First-principles data

Task: estimate the optB86b-vdW on r²SCAN geometries result for orthorhombic TiSi (No. 62).
Answer: heat of formation -0.77 eV/atom
In experiments on TiSi (orthorhombic, Pnma), the formation enthalpy is -39.2 kcal/mol.

Q: What does r²SCAN give for cubic RuSi (No. 221)?
A: The heat of formation is -0.65 eV/atom.
In the lab, RuSi (phase not stated) shows a formation enthalpy of -67 kJ/mol (298 K).